{"formula": "one tin atom incorporated on the silicon sublattice in the outermost plane of the silicon-terminated (10-12) face of TaSi2", "xc": "rev-vdW-DF2", "height of Sn relative to the top atomic plane of the clean surface [Å]": 0.47, "Δr(Sn) relative to the lattice site [Å]": 0.47, "distance between Sn and the closest Si atom [Å]": 2.82, "distance between Sn and the closest Ta atom [Å]": 2.88, "Bader net atomic charge Q(Sn) [e]": -0.09, "largest shift in a host atom's position [Å]": 0.05}
{"formula": "gas-phase dissociation FeCpH(CO) → FeCpH + CO", "xc": "r²SCAN-D4//ωB97X-D3(BJ)", "remark": "not checked against measurements", "dissociation energy at 0 K [eV]": 1.59}
{"formula": "near-interface oxygen vacancy in a-Al2O3/a-InGaZn4O7", "case": "5.1 Å into the amorphous Al2O3 from interface 2, total charge 0, reaction: the O vacancy + H2 → 2 H on its cations", "xc": "r²SCAN", "remark": "one path at one site in one model; only H's modes are counted; not checked against measurements", "forward-barrier shift from zero-point motion with hydrogen [eV]": -0.148, "zero-point vibrational energy (ZPVE) correction to the forward barrier height, deuterium case [eV]": -0.105, "ZPE correction to the reverse activation energy (H) [eV]": -0.151, "change in reverse barrier height due to zero-point energy, D case [eV]": -0.107, "zero-point energy correction to the reaction energy, with hydrogen [eV]": 0.003, "ZPE correction to the reaction energy (D) [eV]": 0.002}
{"formula": "the gas-phase dissociative ionization e⁻ + SnH2(NCMe) → SnH(NCMe) + H⁺ + 2 e⁻", "case": "NCMe: acetonitrile", "xc": "PBE0-D3(BJ)//ωB97X-D3(BJ)", "remark": "not checked against measurements", "thermochemical reaction threshold ΔE(0 K) [eV]": 16.22}